| crystal | space group | case | functional | remark | result |
|---|---|---|---|---|---|
| alpha-Al2O3 | R-3c | C on Al's site next to Y on Al's site, charge +2, C1 symmetry, local vibrational mode: the highest of 3 | DFT (r2SCAN) | its lab check passed, but had no case like this | harmonic vibrational frequency shift on substituting ¹³C for the defect's ¹²C -41.9 cm⁻¹ |
| 4H-silicon carbide | - | pair made of a F interstitial and Ti incorporated on the Si sublattice, 4H polytype, charge +1, nearly C3v symmetry, local vibrational mode: the only one, mainly a stretch of C-F | DFT (r2SCAN) | may lie within the host's longitudinal optical band | change in harmonic vibrational frequency when carbon-13 replaces one carbon-12 atom 1.44 Å from the defect's fluorine -12.4 cm⁻¹ |